Computed values

Formula & Space group & Functional & Remark & Enthalpy of formation [eV atom⁻¹] \\
\hline
Lu-Cu-Ga compound LuCuGa & P6$_{3}$/mmc & r²SCAN+SOC & - & -0.55 \\
Ta$_{6}$C$_{5}$ (tantalum carbide) & C2/m & HSE06 & doubtful: it includes the strain energy of another functional's geometry & -0.79 \\
Sc-Pd-Ag compound Sc$_{4}$PdAg$_{3}$ & P4/mmm & MACE-MPA-0 (machine-learned potential) & - & -0.44 \\
NbWMo2 & P4/mmm & MACE-MPA-0 (machine-learned potential) & - & -0.09 \\
Cs2PdS2 & Immm & WC & - & -0.95 \\
W-Mo-Mn-Cr compound W$_{3}$Mo$_{6}$MnCr$_{2}$ & Imm2 & HSE06 & - & 0.39 \\
Mo$_{2}$Ge (molybdenum germanide) & P$\bar{3}$1m & r²SCAN & - & 0.40 \\
As1 Ga2 In1 N2 & Imm2 & r²SCAN+D4 & doubtful: it includes the strain energy of another functional's geometry & -0.24 \\
MgCd2Ir2Ag & I4mm & HSE06 & - & -0.04 \\
TiNb$_{2}$C$_{2}$ (titanium niobium carbide) & Immm & r²SCAN+SOC & - & -0.75 \\
Ta-Ru-Rh compound Ta$_{2}$RuRh & Fm$\bar{3}$m & PBEsol & - & -0.24 \\
K$_{3}$AuSe$_{2}$ (potassium gold selenide) & R$\bar{3}$c & WC & doubtful: it includes the strain energy of another functional's geometry & -0.94 \\